Task: estimate the binary-encounter-Bethe (BEB) theory on Hartree-Fock orbitals with an ωB97M-V threshold result for gaseous SiBr(OMe)3 (name: bromotrimethoxysilane) (remark: not checked against measurements).
Answer: electron-impact ionization rate coefficient (Maxwellian electrons, kT = 2 eV) 3e-16 m³/s, electron-impact ionization rate coefficient (Maxwellian electrons, kT = 3 eV) 2.8e-15 m³/s, electron-impact ionization rate coefficient (Maxwellian electrons, kT = 5 eV) 2e-14 m³/s and electron-impact ionization rate coefficient (Maxwellian electrons, kT = 10 eV) 1.1e-13 m³/s

Task: estimate the r²SCAN+rVV10//rev-vdW-DF2 result for the reaction HiPr-amd* → iPr-amd* + H* on Al/Co-terminated CoAl(110) (HiPr-amd: N,N'-diisopropylacetamidine, iPr-amd: N,N'-diisopropylacetamidinate) (remark: the same calculation in rev-vdW-DF2 missed its lab check; the slab's lower magnetic state isn't used).
Answer: energy of the transition state relative to the gas-phase reactant -1.28 eV